IrO₃ (R-3c)
functional: r2SCAN+D3(BJ)-ATM
volume: 10.6 Å³/atom

PtAu₁₅ (P-6m2), neutral N interstitial defect, Au-rich case, periodic cell with 32 atoms
functional: DFT (PBEsol)
defect formation energy: 3.70 eV

HfTaNb₂Ni₄Si₈ (I4mm)
functional: MACE-MPA-0 (machine-learned potential)
volume: 14.2 Å³/atom

MgZn₅S₅Se (R3m), neutral native Se interstitial, supercell size: 48 atoms
functional: hybrid DFT (HSE06)
largest shift of a host atom: 1.439 Å

Nb₂Co₇, film, in (001) orientation,, about 12 Å thick, with nickel in place of the outermost cobalt
functional: HSE12s
net moment: 1.20 μB/atom

CoSeBr (C2/m), 2D form, 4 layers thick
functional: DFT-LDA
electron affinity: 4.85 eV

Zr₅NbCN₅ (P4/mmm), Sb on the Nb site, substitution level 1/4
functional: DFT (PBEsol)
density of states within about 0.4 eV of the Fermi level: 0.295 states/eV per atom

PdZn₇ (Fm-3m), neutral Zn vacancy (next to 2 Pd and 10 Zn), supercell size: 32 atoms
functional: DFT (r2SCAN)
mean outward shift of the defect site's first shell of neighbours: -0.044 Å
largest shift of a host atom: 0.065 Å

InAlBP₃ (P3m1), (11-20) slab, t_film = 9.3 Å
functional: DFT (r2SCAN)
theoretical smallest direct gap: 1.001 eV

BaSrSbI (R3m), Sn on the Sb site, substitution level 1/7
functional: AM05
theoretical gap between filled and empty levels: 0.000 eV

PbTiAlSnO₆ (Pm)
functional: hybrid DFT (HSE06)
density of states within about 0.4 eV of the Fermi level: 0.151 states/eV per atom

YAg₇Al₅ (C2)
functional: DFT (r2SCAN)
lattice constant a: 10.68 Å
lattice constant b: 9.131 Å
lattice constant c: 5.358 Å